Simulation summary

We ran DFT-PBEsol on the band of the Si-N stretch of NH2 bonded to Hf and Si (4 modes per cell) at the reacting site before the step N-H* + N-HfCl3* → (N)2HfCl2* + HCl (earlier: HfCl4 binds at N-H and loses Cl as HCl) on (0001)-oriented β-Si3N4 with 6.0 NH2 and 6.0 NH surface species per nm² (A_cell = 1.5 nm²) (remark: not checked against measurements) and found that its infrared intensity (per cell, field normal to the surface) is 130 km/mol.
We ran r2SCAN+rVV10 on the band of the torsion of OH bonded to Zr (one mode per cell) at the reacting site before the step Zr-O-H* + HfCl4 → Zr-O-HfCl3* + HCl (earlier: ZrCl4 binds at O-H and loses Cl as HCl, then H2O replaces the grafted group's Cl with OH, releasing HCl (three times)) on α-cristobalite SiO2(101) with 4.9 single silanols per nm² (1.6 nm² cell) (remark: not checked against measurements; less sure, as it couples to atoms that were held) and found that its infrared intensity (per cell, field normal to the surface) is 23 km/mol.
When the band of the bend of SiH bonded to three Si (mixed with the bend of SiH bonded to Ge and two Si; one mode per cell) beside the reacting site before the step SiH2Cl2(g) → SiHCl2* + H* (at two bonded surface atoms (bare Ge and bare Ge)) on otherwise H-covered Si(110) (1.3 nm² cell) is calculated with rev-vdW-DF2 (remark: not checked against measurements), the infrared intensity (per cell, field normal to the surface) is 0.0 km/mol.
When the band of the Mo-O stretch of O bonded to Mo (one mode per cell) at the reacting site after the step MoO2Cl2 → MoO2Cl* + Cl* on bare rutile TiO2(110) (1.1 nm² cell) is calculated with r2SCAN+rVV10 (remark: not checked against measurements; the product may have lower forms), the infrared intensity (per cell, field normal to the surface) is 78 km/mol.
We ran DFT-PBEsol on the band of the symmetric N-H stretch of NH2 bonded to two Ru (one mode per cell) at the reacting site before the step NH2* → NH* + H* (earlier: NH2 is adsorbed alone) on uncovered (0001) face of ruthenium (A_cell = 1.0 nm²) (remark: not checked against measurements) and found that its infrared intensity (per cell, field normal to the surface) is 1.9 km/mol.
When the band of the scissor of CH2 bonded to two C (the lower in wavenumber of 2 such; one mode per cell) at the reacting site after the step Ru(EtCp)2 → C14H17Ru* + H* (Ru(EtCp)2 dissociates at a C-H bond of an ethyl's CH3) on Ir(111) surface with a (2×2) overlayer of O in fcc hollows at 0.25 ML coverage (A_cell = 1.0 nm²) is calculated with DFT-PBEsol (remark: not checked against measurements; the product may have lower forms), the infrared intensity (per cell, field normal to the surface) is 0.0 km/mol.
When the band of the bend of OH bonded to Ga and In (mixed with the bend of OH bonded to two Zn; the 3rd highest in wavenumber of 3 such; one mode per cell) at the reacting site after the step O-H* + AlMe3 → O-AlMe2* + CH4 on amorphous InGaZnO4 surface with 6.9 OH groups per nm² (A_cell = 1.2 nm²) is calculated with DFT-PBEsol (remark: not checked against measurements; one small patch, and a learned potential made the glass; the product may have lower forms), the infrared intensity (per cell, field normal to the surface) is 0.2 km/mol.
When the band of the bend of CH bonded to two C and O (mixed with the C-C stretch of CH3 bonded to C; the lower in wavenumber of 2 such; one mode per cell) at the reacting site after the step AlMe2(OiPr) → AlMe(OiPr)* + Me* on bare Mo(110) (1.1 nm² cell) is calculated with rev-vdW-DF2 (remark: not checked against measurements; the product may have lower forms), the infrared intensity (per cell, field normal to the surface) is 0.5 km/mol.
We ran DFT-PBEsol on the band of the antisymmetric Ga-N stretch of N bonded to three Ga and Hf (mixed with the symmetric Hf-N stretch of N bonded to three Ga and Hf; the highest in wavenumber of 3 such; one mode per cell) at the reacting site after the step HfCl4 → HfCl3* + Cl* on bare GaN(10-10) (1.0 nm² cell) (remark: not checked against measurements; the product may have lower forms; rough, from few k-points) and found that its infrared intensity (per cell, summed over both in-plane directions) is 350 km/mol.
When the band of the antisymmetric Hf-O stretch of OH bonded to two Hf (the lower in wavenumber of 2 such; one mode per cell) at the reacting site before the step O-HfCl3* + H2O → O-HfCl2(OH)* + HCl (earlier: HfCl4 binds at O-H and loses Cl as HCl) on amorphous HfO2 surface with 6.7 OH groups per nm² (A_cell = 1.2 nm²) is calculated with DFT-PBEsol (remark: not checked against measurements; one small patch, and a learned potential made the glass), the infrared intensity (per cell, field normal to the surface) is 18 km/mol.
When the band of the rock of CH3 bonded to Si (mixed with the antisymmetric Si-C stretch of CH3 bonded to Si; the 2nd highest in wavenumber of 3 such; 2 modes per cell) at the reacting site after the step O-H* + SiMe3(NMe2) → O-SiMe3* + HNMe2 on hydroxylated α-Al2O3(1-102) surface with 4.1 terminal and 4.1 bridging OH groups per nm² (A_cell = 1.2 nm²) is calculated with DFT-PBEsol (remark: not checked against measurements; the product may have lower forms; rough, from few k-points), the infrared intensity (per cell, summed over both in-plane directions) is 88 km/mol.
We ran DFT-PBEsol on the band of the bend of OH bonded to three Zn (the higher in wavenumber of 2 such; 4 modes per cell) at the reacting site before the step O-H* + HfCl4 → O-HfCl3* + HCl on (0001) facet of hexagonal wurtzite ZnO hydroxylated to 5.6 bridging OH sites per nm² (A_cell = 1.1 nm²) (remark: not checked against measurements; the slab has an unscreened polarization field) and found that its infrared intensity (per cell, field normal to the surface) is 2.6 km/mol.